First-principles data

[PBEsol] rhombohedral La2CoNi (R3m), (11-20)-oriented surface, 8.1 Å thick layer (remark: doubtful: the cell's symmetry or starting geometry may have kept it from a lower structure): near-Fermi-level density of states (DOS, window half-width ≈ 0.2 eV) = 0.768 states/eV per atom
[r2SCAN] hexagonal NbP (P-6m2), (11-20)-oriented surface, 6.6 Å thick layer: near-Fermi-level density of states (DOS, window half-width ≈ 0.2 eV) = 0.592 states/eV per atom
[PBEsol] LaNi2Ge2 (I4/mmm), (100) surface, 8.3 Å film: near-Fermi-level density of states (DOS, window half-width ≈ 0.2 eV) = 0.685 states/eV per atom
[PBE] hexagonal YPdAl (P-62m), (10-10) surface, 12.4 Å film: near-Fermi-level density of states (DOS, window half-width ≈ 0.2 eV) = 0.780 states/eV per atom